WSSe (R3m, #160), 2D sheet, 5 layers; DFT-PBE (remark: doubtful); work function: 5.61 eV
TiNbAl6 (C2/m, #12), neutral aluminum vacancy defect (next to 8 Al, 1 Nb and 3 Ti), 24-atom cell; DFT-PBE; density of states within about 0.4 eV of the Fermi level: 0.488 states/eV per atom